Task: estimate the transition-state theory on rev-vdW-DF2//r2SCAN+rVV10 result for the reaction O-SiH2(SiH3)* + H2O → O-SiH2(OH)* + SiH4 (co-reactant's ligand exchange; following O-H* + Si3H8 → O-SiH2(SiH3)* + SiH4; the grafted Si is bonded to one O of the surface) on low-cristobalite SiO2(101) carrying 4.9 single (Q³) SiOH groups per 100 Å² (cell area 1.63 nm²) (remark: r2SCAN+rVV10 missed its lab check on barriers).
Answer: log10 of the rate constant of crossing the barrier in s⁻¹ (from the adsorbed state, 300 °C) -1.0 and log10 of the rate constant of crossing the barrier in s⁻¹ (from the adsorbed state, 400 °C) 0.8